HSE06 hybrid DFT gives TaNbC in P-3m1 (-1.5% biaxial strain in the (11-20) plane) a calculated band gap of 0.0 eV.
HSE06@PBE predicts that BaAl$_{2}$SnO$_{6}$ in R32 (pressurized to 6 GPa) has a calculated band gap of 1.6 eV.
PBE0@PBE gives ZrSnGeSi$_{3}$N$_{8}$ in R3m (+1.2% axial strain in the [0001] direction) a calculated band gap of 2.8 eV.
r2SCAN meta-GGA gives C (carbon) in Fmmm (+1% axial strain in the [100] direction) a calculated band gap of 0.0 eV. Experimentally, unstrained C (diamond II, Fd-3m) has a band gap of 5.47 eV.
HSE06@PBE gives KSbO3 in Pnma (+2.4% biaxial strain in the (100) plane) (remark: doubtful: a single step from semilocal orbitals may not be sound here) a calculated band gap of 0.5 eV.
DFT-LDA gives GaAlNSb in R3m a calculated band gap of 0.0 eV.
HSE06@PBE predicts that Cs$_{2}$RbCl$_{3}$ in I4/mmm has a calculated band gap of 6.0 eV.
LDA (VWN) predicts that rhombohedral indium gallium aluminum selenide (InGaAl2Se6) in R3 (+2% uniaxial strain along [11-20]) has a calculated band gap of 0.0 eV.
PBE0 gives TlAlSb$_{2}$ in P$\bar{4}$m2 (remark: doubtful: the run may have ended in a false, metastable or unconverged electronic or spin state) a calculated band gap of 0.0 eV.
GGA-PBE predicts that SnZrSe$_{4}$ in I$\bar{4}$ (+1% equibiaxial strain in (001)) has a calculated band gap of 0.9 eV.
r2SCAN meta-GGA gives InGa$_{3}$O$_{6}$ in R32 a calculated band gap of 2.9 eV. When (In0.25Ga0.75)2O3 (alloy) is measured, the band gap is 4.55 eV (PLD film).
HSE06 hybrid DFT predicts that Hf$_{3}$SnO$_{8}$ in Cmmm has a calculated band gap of 3.7 eV.
GGA-PBEsol predicts that CoNiSi in P63/mmc (on the lattice of PdNiSi) has a calculated band gap of 0.0 eV.
HSE06@PBE gives InAl$_{4}$BN$_{6}$ in Cm (pressurized to 3 GPa) a calculated band gap of 3.6 eV.
HSE06 hybrid DFT gives an isolated sheet of WSeTe (same cell size and shape as TiSeTe) a calculated band gap of 1.1 eV.
GW (G0W0@PBE) predicts that Al$_{2}$B$_{3}$N$_{5}$ in Cm has a calculated band gap of 3.9 eV.
GGA-PBEsol predicts that Pd2AlSi2 in P-3m1 (on the lattice of Co2AlSi2) has a calculated band gap of 0.0 eV.
GW (G0W0@PBEsol) predicts that cubic perovskite potassium niobium oxide has a calculated band gap of 2.6 eV.
GGA-PBE predicts that In$_{3}$ScAl$_{2}$N$_{6}$ in P31m (-1.6% axial strain in the [11$\bar{2}$0] direction) has a calculated band gap of 1.2 eV.
r2SCAN meta-GGA gives Pb$_{2}$WTeO$_{8}$ in I$\bar{4}$ (same cell size and shape as Ba$_{2}$WTeO$_{8}$) a calculated band gap of 3.2 eV.
r²SCAN+D3(BJ)+SOC predicts that In4TeSeS2 in P3m1 has a calculated band gap of 0.3 eV.
DFT-LDA gives MgSiP$_{2}$ (magnesium silicon phosphide) in P3m1 a calculated band gap of 0.0 eV. In the lab, MgSiP2 (chalcopyrite, I-42d) shows a band gap of 2.03 eV (298 K, pseudodirect, E perpendicular to c, photoconductivity).
vdW-DF predicts that Zr$_{2}$N$_{2}$O in I4/mmm has a calculated band gap of 1.6 eV.
GGA-PBE gives MnVO4 in Pmn21 (+6.75% shear strain between [100] and [001]) a calculated band gap of 0.0 eV.